Calculated properties

[r2SCAN meta-GGA] Rh [Fm-3m], beryllium on a rhodium site at a coherent twin boundary (CTB) on (111) (remark: not checked against measurements): segregation energy at the site closest to the fault plane (negative = bound) = -0.092 eV
[RPBE on r²SCAN geometries] Cu [Fm-3m], lithium on a copper site at a coherent twin boundary (CTB) on (111) (remark: not checked against measurements): segregation energy at the site closest to the fault plane (negative = bound) = -0.012 eV
[rev-vdW-DF2] Sb in place of one Zr atom 4.3 Å below the Si-terminated ZrSi2(021) surface, axes c < a < b (remark: this method missed its lab check on pure metals; reference state: metastable, as a structure with a displaced host atom lies lower): energy of the impurity at this site relative to the same kind of site 4.6 Å deep (negative means more stable here) = 0.22 eV
[r²SCAN (VASP)] Si [Fd-3m], C_Si at the (111) intrinsic stacking fault, q = 0 (remark: not checked against measurements): segregation energy at the site closest to the fault plane (negative = bound) = 0.059 eV, minimum segregation energy among sites near the fault, negative if attractive = 0.003 eV, Δγ per 1% of sites (dilute random solution estimate) = -1.2 mJ/m²
[r²SCAN+rVV10 on rescaled rev-vdW-DF2 geometries] substitutional Ge at the Ni site 1.4 Å below the Al-terminated NiAl(100) surface (remark: the same calculation in rev-vdW-DF2 missed its lab check on pure metals; metastable, as the impurity lies over 1 eV lower away from the site; reference state: run without spin, though it may be magnetic): energy of the impurity at this site relative to the same kind of site 4.3 Å deep (negative means more stable here) = -0.23 eV
[r2SCAN meta-GGA] Ir [Fm-3m], V_Ir at the (111) CTB (coherent twin boundary) (remark: not checked against measurements): segregation energy at the site closest to the fault plane (negative = bound) = -0.242 eV
[HSE06 on r²SCAN geometries (VASP)] C1 Si1 [P6_3mc], Ge occupying the Si lattice site at a (4,4)-type quadruple Shockley fault lying in the (0001) plane, 4H stacking, Zhdanov indices ordered towards the Si face, total charge 0 e (remark: not checked against measurements): ΔE_seg = E(site nearest fault plane) − E(bulk hexagonal site) = 0.000 eV
[HSE06 on r²SCAN geometries] O1 Zn1 [P6_3mc], Fe solute atom at an Zn lattice site near the I2 SF on (0001), q = +1 (remark: not checked against measurements): dopant segregation energy at the site closest to the fault plane, taken from the side of the polar fault with the lower dopant energy, negative values meaning segregation is favored = 0.109 eV, minimum segregation energy over sites near the planar fault, for the side of the polar fault on which the defect has the lower energy, negative if bound to the fault = -0.008 eV
[HSE06 on r²SCAN geometries] In1 N1 [P6_3mc], Be solute atom at an In lattice site near the I2 SF on (0001), q = -1 (remark: not checked against measurements): dopant segregation energy at the site closest to the fault plane, taken from the side of the polar fault with the lower dopant energy, negative values meaning segregation is favored = 0.128 eV, minimum segregation energy over sites near the planar fault, for the side of the polar fault on which the defect has the lower energy, negative if bound to the fault = 0.010 eV
[r2SCAN meta-GGA] C [Fd-3m], Hf on C's site at the coherent twin boundary on (111), charge 0 (remark: not checked against measurements): segregation energy at the site closest to the fault plane (negative = bound) = -0.304 eV, minimum segregation energy among sites near the fault, negative if attractive = -0.674 eV, Δγ per 1% of sites (dilute random solution estimate) = -13.3 mJ/m²
[HSE06 on r²SCAN geometries] Al1 N1 [P6_3mc], N-site Sn at an IDB* on the (10-10) plane, q = -1 (remark: not checked against measurements): segregation energy at the site closest to the fault plane (negative = bound) = 0.125 eV, minimum segregation energy among sites near the fault, negative if attractive = -0.013 eV
[HSE06 on r²SCAN geometries] Cd1 S1 [P6_3mc], I solute atom at an S lattice site near the I2 SF on (0001), q = +1 (remark: not checked against measurements): dopant segregation energy at the site closest to the fault plane, taken from the side of the polar fault with the lower dopant energy, negative values meaning segregation is favored = 0.007 eV, minimum segregation energy over sites near the planar fault, for the side of the polar fault on which the defect has the lower energy, negative if bound to the fault = -0.002 eV
[BEEF-vdW on rescaled rev-vdW-DF2 geometries] B_Ti defect 1.0 Å beneath the Si-terminated (111) surface of C54-TiSi2, lattice parameters a < b < c, B moves off the lattice site on relaxation (remark: the same calculation in rev-vdW-DF2 missed its lab check on pure metals; the clean surface is partly reconstructed; a host atom moved far off its site; reference state: metastable, as the impurity lies lower away from the site): energy of the impurity at this site relative to the same kind of site 4.7 Å deep (negative means more stable here) = -1.83 eV
[RPBE on rescaled rev-vdW-DF2 geometries] substitutional Sn at the Ni site 0.3 Å below the Ni/Si-terminated NiSi(111) surface, lattice parameters b < a < c, Sn moves off the lattice site on relaxation (remark: the same calculation in rev-vdW-DF2 missed its lab check on pure metals; metastable, as the impurity lies lower away from the site; reference state: metastable, as a structure with a displaced host atom lies over 1 eV lower): energy of the impurity at this site relative to the same kind of site 4.0 Å deep (negative means more stable here) = -3.00 eV
[BEEF-vdW on rescaled rev-vdW-DF2 geometries] substitutional Sc at the Co site 0.7 Å below the Si-terminated CoSi2(111) surface, structural relaxation displaces scandium from the site (remark: the same calculation in rev-vdW-DF2 missed its lab check on pure metals; the thin clean slab is slightly more stable with its upper planes slid; metastable, as a structure with a displaced host atom lies lower; reference state: a host atom moved far off its site): energy of the impurity at this site relative to the same kind of site 3.8 Å deep (negative means more stable here) = -1.21 eV
[PBEsol on r²SCAN geometries] Se1 Zn1 [F-43m], Br_Se at the (111) intrinsic stacking fault, q = +1 (remark: not checked against measurements): dopant segregation energy at the site closest to the fault plane, taken from the side of the polar fault with the lower dopant energy, negative values meaning segregation is favored = -0.010 eV, minimum segregation energy over sites near the planar fault, for the side of the polar fault on which the defect has the lower energy, negative if bound to the fault = -0.012 eV